Simulation summary

r2SCAN+rVV10 and r2SCAN predicts that BaS2 [C2/c] has a hole polaron mass of 5.6 m_e. r2SCAN meta-GGA gives O$_{4}$SrTm$_{2}$ [#62] a hole polaron mass of 8.7 m_e. r2SCAN+rVV10 and r2SCAN predicts that AgInTeS [Cc] has a hole polaron mass of 0.38 m_e. r2SCAN meta-GGA predicts that GaInS$_{2}$Se$_{2}$Zn [#5] has a hole polaron mass of 0.84 m_e. r2SCAN+rVV10 and r2SCAN predicts that S$_{2}$Sn [#166] has a hole polaron mass of 1.8 m_e. r2SCAN meta-GGA predicts that NNd$_{3}$S$_{3}$ [#62] has a hole polaron mass of 1.7 m_e. r2SCAN+rVV10 and r2SCAN predicts that ordered CaSe$_{0.75}$S$_{0.25}$ [#123] has a hole polaron mass of 0.99 m_e. r2SCAN meta-GGA predicts that AuInTi [#216] has a hole polaron mass of 1.7 m_e. r2SCAN meta-GGA predicts that HfZrSi2O8 [I-4m2] has a hole polaron mass of 8.4 m_e. r2SCAN meta-GGA gives Cd$_{2}$OS [#8] a hole polaron mass of 1.2 m_e. r2SCAN meta-GGA gives YCuSe2 [C2/m] a hole polaron mass of 0.86 m_e. r2SCAN meta-GGA gives brookite TiO2 [Pbca] a hole polaron mass of 2.8 m_e.